Formula & Space group & Case & Theory & Remark & Specific surface energy [J/m^2] \\
\hline
rhombohedral CuAg$_2$Co(11$\bar{2}$0) & R3m & 4.1 Å thick layer & EAM (force field) & - & 1.36 \\
trigonal Au$_6$Ca$_2$Sb(10$\bar{1}$0) & P$\bar{3}$m1 & 11.0 Å thick layer & PBEsol & - & 0.92 \\
Al2SiTe & I-42d & (110) surface, 14.7 Å film & optB88-vdW & doubtful: it includes the strain energy of another functional's geometry & 0.82 \\
Y2Pt3Cu & P63/mmc & (10-10) surface, 14.1 Å film & PBEsol & - & 1.80 \\
orthorhombic AlIn$_4$PSb$_4$(100) & Imm2 & 6.7 Å thick layer & r2SCAN+SOC & doubtful: it includes the strain energy of another functional's geometry & 0.50 \\
orthorhombic PbO$_2$(001) & Pnma & 5.6 Å thick layer & PBEsol & - & 1.31 \\
rhombohedral LiN$_3$(11$\bar{2}$0) & R$\bar{3}$m & 6.5 Å thick layer & PBEsol & - & 0.14 \\
orthorhombic HgCd$_2$Mg$_2$Te$_5$(100) & Imm2 & 9.2 Å thick layer & PBEsol & - & 0.28 \\
rhombohedral SnSi$_8$C(11$\bar{2}$0) & R3m & 7.5 Å thick layer & r2SCAN & doubtful: it includes the strain energy of another functional's geometry & 0.90 \\
tetragonal TaB$_2$(100) & I4$_1$/amd & 9.5 Å thick layer & r2SCAN+rVV10 & - & 2.83 \\
tetragonal ZnCu$_4$Ni$_4$(001) & I4/mmm & 5.3 Å thick layer & PET-OMat-S (machine-learned potential) & - & 1.92 \\
orthorhombic Ag$_2$PO$_4$(001) & Fddd & 5.9 Å thick layer & r2SCAN & - & 0.71 \\